ZrV4Ru5 (P4/mmm), (110) surface, 8.4 Å film / PBEsol / work function: 4.6 eV
TiTaAl2C4 (C2/m), (010) surface, 7.7 Å film / PBEsol / work function: 4.8 eV
Ti5Ru6Sb (Immm), (001) surface, 13.0 Å film / r2SCAN+SOC / work function: 4.7 eV
IrRh3 (Pm-3m), (111) surface, 6.6 Å film / optB88-vdW / work function: 5.2 eV
V2W5, (001)-oriented slab, about 14 Å thick ({310} on the underlying cubic axes), with Mo for the outermost W / PBEsol / work function: 3.8 eV
YTaAl (1 0 0) (P4/nmm), 4.1 Å film / r2SCAN+SOC / work function: 3.4 eV
PtSi (1 0 1) (I4/mcm), 8.0 Å film / r2SCAN+SOC / work function: 4.7 eV [experimental value: PtSi (Pnma): work function = 5.4 eV (300 K)]
Ba2Cu4Zn5 (1 0 0) (C2/m), 15.3 Å film / r2SCAN+SOC / work function: 2.4 eV
Ta2NbGa2 (1 0 0) (P4/mbm), 6.8 Å film / LDA / work function: 4.6 eV
MoPt2 (1 1 0) (Immm), 13.5 Å film / v2-sregTM / work function: 5.2 eV
RhCo2Pt, (100)-oriented slab, about 7 Å thick, with Al for the outermost Co / PBEsol / work function: 5.0 eV
beta-TiCu4 (0 0 1), 6.4 Å film / PBEsol / work function: 4.9 eV
NiAl5 (P-3m1), (11-20) surface, 4.2 Å film / PBEsol / work function: 4.4 eV
CrPd3Au (1 1 0) (C2/c), 8.6 Å film / r2SCAN+rVV10 (remark: not the ground state) / work function: 4.9 eV
Cu2MoCl6 (R-3), sheet, 1 layer / MS-B86bl / work function: 5.7 eV
La2GeS5 (1 0 0) (Pbam), 11.6 Å film / PBEsol / work function: 5.4 eV
RuFeIr4 (1 1 0) (Pmmm), 4.4 Å film / PBEsol / work function: 5.4 eV
PtPd2Ni4 (R3m), (11-20) surface, 4.0 Å film / r2SCAN / work function: 4.6 eV
fluorite PaO2 (1 1 0), 5.7 Å film / HSE06 / work function: 1.9 eV
NbSn2S6, aluminum substitutional on tin in a sheet, 1 in 8 / r2SCAN+D3(BJ) / work function: 6.1 eV
LaPd8In2 (0 1 0) (P-1), 12.3 Å film / r2SCAN+SOC / work function: 4.5 eV
MgTiCuIn (1 1 0) (P4mm), 8.5 Å film / HSE06 / work function: 4.0 eV
FeIr2 (P-3m1), (11-20) surface, 5.3 Å film / HSE06 / work function: 4.6 eV
Pt4Cu3Al3 (11-20) (P3m1), 8.3 Å film / r2SCAN+SOC / work function: 4.7 eV